Simulation summary

Task: estimate the r2SCAN linear response result for L12 MnPt3 (Pm-3m) (transition: Curie).
Answer: mean-field Curie temperature by linear response 461 K, Curie-Weiss temperature by linear response 461 K and magnon bandwidth by linear response 136 meV